First-principles data

[DFT (LDA)] 4-layer stack of H-MoTe2 in AbA BcB CaC AcA stacking, bottom-up stacking notation, uppercase anions (remark: not checked against measurements): lattice constant (fixed at the lone layer's) = 3.465 Å, electrostatic potential step (vacuum above minus below) = -139.9 mV, out-of-plane 2D polarization (positive upward) = -1.239 pC/m
[r²SCAN+rVV10] MoS2/WS2/WS2 van der Waals heterostructure (bottom/middle/top) in the AbA/CaC/AcA configuration, site order bottom to top, uppercase = anion, coherently strained layers (remark: not checked against measurements): lattice constant = 3.173 Å, biaxial strain of the MoS2 layer = 0.05 %, biaxial strain of the WS2 layer = -0.02 %, interlayer binding energy (per interface) = 22.19 meV/Å², electrostatic potential step (vacuum above minus below) = 87.1 mV, out-of-plane 2D polarization (positive upward) = 0.771 pC/m
[DFT-PBEsol] In2S3 monolayer (α-In2Se3 prototype), ε_xx = ε_yy = +1%, geometry optimized from a polar structure, bottom metal CN = 4, top metal CN = 6 (remark: not checked against measurements): lattice constant = 3.899 Å, thickness between its outer atomic planes = 6.30 Å, height of the middle anion above the metals' mean = 0.398 Å, out-of-plane 2D polarization (positive upward) = -13.13 pC/m, electrostatic potential step (vacuum above minus below) = -1.483 V, mean in-plane 2D stress (positive if tensile) = 1.06 N/m
[DFT (LDA)] 5-layer stack of MoS2 in AbA BaB AcA CaC AcA stacking, bottom-up stacking notation, uppercase anions (remark: not checked against measurements): lattice constant (fixed at the lone layer's) = 3.120 Å, electrostatic potential step (vacuum above minus below) = -83.3 mV, out-of-plane 2D polarization (positive upward) = -0.738 pC/m
[rev-vdW-DF2] monolayer α-In2Se3 (tetrahedral side up) sliding over monolayer α-In2Se3 (tetrahedral side down) from the AbBcA BaCcB to the AbBcA CbAaC configuration, under 4 GPa of vertical compressive stress, atomic planes lettered upward, capitals mark anions (remark: not checked against measurements; a layer's own planes slip at some shifts, so it may keep its form only by symmetry): lattice constant (fixed at the lone layer's) = 4.057 Å, change in the electrostatic potential step (vacuum above minus below) = -126.6 mV, switchable 2D polarization (half the magnitude of the change in the vertical dipole per area) = 0.560 pC/m
[DFT (LDA)] 6-layer stack of BN in Ab Bc Ab Bc Ab Bc stacking, bottom-up stacking notation, uppercase anions (remark: not checked against measurements): lattice constant (fixed at the lone layer's) = 2.489 Å, electrostatic potential step (vacuum above minus below) = 151.3 mV, out-of-plane 2D polarization (positive upward) = 1.340 pC/m
[optB86b-vdW] a parallel bilayer of WSe2 sliding from AbA BcB to AbA CaC stacking, under a vertical pressure of 4 GPa, sites lettered from the bottom, anions in capitals (remark: not checked against measurements): lattice constant (fixed at the lone layer's) = 3.297 Å, change in the electrostatic potential step (vacuum above minus below) = 193.9 mV, switchable 2D polarization (half the magnitude of the change in the vertical dipole per area) = 0.858 pC/m, 2D elastic constant C11 of one layer = 125.7 N/m, 2D elastic constant C12 of one layer = 22.8 N/m
[r²SCAN+rVV10] stack of MoSe2, WSe2 and WSe2 (bottom to top) in AbA BcB CbC stacking, site order bottom to top, uppercase = anion, coherently strained layers (remark: not checked against measurements): lattice constant = 3.303 Å, biaxial strain of the MoSe2 layer = 0.02 %, biaxial strain of the WSe2 layer = -0.01 %, interlayer binding energy (per interface) = 21.88 meV/Å², electrostatic potential step (vacuum above minus below) = -12.7 mV, out-of-plane 2D polarization (positive upward) = -0.112 pC/m
[optB86b-vdW] antiparallel bilayer HfSe2 sliding from AbC AcB to AbC BaC stacking, under 1 GPa of vertical compressive stress, atomic planes lettered upward, capitals mark anions (remark: not checked against measurements): lattice constant (fixed at the lone layer's) = 3.728 Å, change in the electrostatic potential step (vacuum above minus below) = -182.3 mV, switchable 2D polarization (half the magnitude of the change in the vertical dipole per area) = 0.807 pC/m, 2D elastic constant C11 of one layer = 73.1 N/m, 2D elastic constant C12 of one layer = 13.6 N/m
[r²SCAN+rVV10] parallel bilayer of WSi2N4 sliding from AbBcBbA BcCaCcB to AbBcBbA CaAbAaC stacking, bottom-up stacking notation, uppercase anions: lattice constant (fixed at the lone layer's) = 2.895 Å
[rev-vdW-DF2] a parallel bilayer of HfS2 sliding from AbC AbC to AbC BcA stacking, sites lettered from the bottom, anions in capitals (remark: not checked against measurements): lattice constant (fixed at the lone layer's) = 3.617 Å
[rev-vdW-DF2] 4-layer stack of GaS in AbbA BccB AbbA BccB stacking, bottom-up stacking notation, uppercase anions (remark: not checked against measurements): lattice constant (fixed at the lone layer's) = 3.600 Å, interlayer binding energy (per interface) = 15.89 meV/Å², electrostatic potential step (vacuum above minus below) = -15.6 mV, out-of-plane 2D polarization (positive upward) = -0.138 pC/m
[r²SCAN+rVV10] 4-layer stack of InSe in AbbA BaaB AbbA BaaB stacking, bottom-up stacking notation, uppercase anions: lattice constant (fixed at the lone layer's) = 4.005 Å
[r²SCAN+rVV10] bilayer of H-MoSTe (S-Mo-Te from the bottom) on MoSe2 sliding from AbA BaB to AbA CbC stacking, site order bottom to top, uppercase = anion, coherently strained layers (remark: not checked against measurements): lattice constant = 3.325 Å, biaxial strain of the MoSe2 layer = 0.69 %, biaxial strain of the H-MoSTe (S-Mo-Te from the bottom) layer = -0.73 %, magnitude of the electrostatic potential step across a lone H-MoSTe layer on this lattice = 1.536 V, change in the electrostatic potential step (vacuum above minus below) = -39.9 mV, switchable 2D polarization (half the magnitude of the change in the vertical dipole per area) = 0.176 pC/m
[DFT-r2SCAN] Ga2Se3 monolayer (α-In2Se3 prototype), ε_xx = ε_yy = -4%, geometry optimized from a polar structure, bottom metal CN = 4, top metal CN = 6 (remark: not checked against measurements): lattice constant = 3.641 Å, thickness between its outer atomic planes = 6.42 Å, height of the middle anion above the metals' mean = 0.345 Å, out-of-plane 2D polarization (positive upward) = -12.07 pC/m, electrostatic potential step (vacuum above minus below) = -1.364 V, mean in-plane 2D stress (positive if tensile) = -6.53 N/m
[r²SCAN+rVV10] 5-layer stack of WS2 in AbA CaC AbA BaB AcA stacking, bottom-up stacking notation, uppercase anions: lattice constant (fixed at the lone layer's) = 3.173 Å
[rev-vdW-DF2] an antiparallel bilayer of GaSe-type AlTe on InSe sliding from AbbA BaaB to AbbA CbbC stacking, sites lettered from the bottom, anions in capitals, strained to a common lattice (remark: not checked against measurements): lattice constant = 4.062 Å, change in the electrostatic potential step (vacuum above minus below) = 21.5 mV, switchable 2D polarization (half the magnitude of the change in the vertical dipole per area) = 0.095 pC/m
[r²SCAN+rVV10] parallel two-layer stack of SnSe2 on HfSe2 during interlayer slip from the AbC AbC state to the AbC BcA state, site order bottom to top, uppercase = anion, coherently strained layers (remark: not checked against measurements): lattice constant = 3.781 Å, biaxial strain of the HfSe2 layer = 0.87 %, biaxial strain of the SnSe2 layer = -0.91 %, change in the electrostatic potential step (vacuum above minus below) = -42.6 mV, switchable 2D polarization (half the magnitude of the change in the vertical dipole per area) = 0.188 pC/m, interlayer binding energy (in AbC AbC stacking) = 16.77 meV/Å²
[r²SCAN+rVV10] MoSe2 with 4 layers stacked AbA, CaC, AcA, CaC from the bottom up, bottom-up stacking notation, uppercase anions: lattice constant (fixed at the lone layer's) = 3.302 Å
[DFT (LDA)] CuInP2S6 (monolayer, structure type CuInP2S6), under -2% biaxial strain, relaxed from a polar initial structure, polarization up (remark: not checked against measurements): lattice constant = 5.866 Å, thickness between its outer atomic planes = 3.36 Å, out-of-plane 2D polarization (positive upward) = 3.510 pC/m, electrostatic potential step (vacuum above minus below) = 0.396 V, mean in-plane 2D stress (positive if tensile) = -2.35 N/m
[optB86b-vdW] parallel bilayer of GaS on H-MoTe2 sliding from AbA BccB to AbA CaaC stacking, site order bottom to top, uppercase = anion, coherently strained layers (remark: not checked against measurements): lattice constant = 3.555 Å, change in the electrostatic potential step (vacuum above minus below) = 62.1 mV, switchable 2D polarization (half the magnitude of the change in the vertical dipole per area) = 0.275 pC/m
[rev-vdW-DF2] a bilayer of WSSe (Se-W-S from the bottom) on WSSe (S-W-Se from the bottom) sliding from AbA BcB to AbA CaC stacking, sites lettered from the bottom, anions in capitals (remark: not checked against measurements): lattice constant (fixed at the lone layer's) = 3.234 Å, change in the electrostatic potential step (vacuum above minus below) = 78.3 mV, switchable 2D polarization (half the magnitude of the change in the vertical dipole per area) = 0.347 pC/m, 2D elastic constant C11 of one layer = 137.3 N/m, 2D elastic constant C12 of one layer = 26.4 N/m
[optB86b-vdW] bilayer of α-In2Se3-type Ga2S3 (fourfold side down) on α-In2Se3-type Ga2S3 (fourfold side up) sliding from AcBbA BcCaB to AcBbA CaAbC stacking, bottom-up stacking notation, uppercase anions (remark: not checked against measurements): lattice constant (fixed at the lone layer's) = 3.610 Å, change in the electrostatic potential step (vacuum above minus below) = 23.0 mV, switchable 2D polarization (half the magnitude of the change in the vertical dipole per area) = 0.102 pC/m, 2D elastic constant C11 of one layer = 103.8 N/m, 2D elastic constant C12 of one layer = 41.6 N/m
[DFT (LDA)] bilayer of H-WSTe (Te-W-S from the bottom) on WSe2 sliding from AbA BaB to AbA CbC stacking, site order bottom to top, uppercase = anion, coherently strained layers (remark: not checked against measurements): lattice constant = 3.276 Å, change in the electrostatic potential step (vacuum above minus below) = 20.3 mV, switchable 2D polarization (half the magnitude of the change in the vertical dipole per area) = 0.090 pC/m, sliding barrier (out of AbA BaB stacking) = 54.60 meV per unit cell, sliding barrier per area (out of AbA BaB stacking) = 5.876 meV/Å², sliding barrier (out of AbA CbC stacking) = 0.31 meV per unit cell